1. non-crystalline InGaZnO4, O atom (bonded to 1 In, 2 Ga and 1 Zn at 1.85 to 2.21 Å), pristine structure from quench run 6: LAK on r2SCAN geometries (remark: such values missed their lab check; a learned potential made the glass) quadrupole coupling C_Q of ¹⁷O -1.90 MHz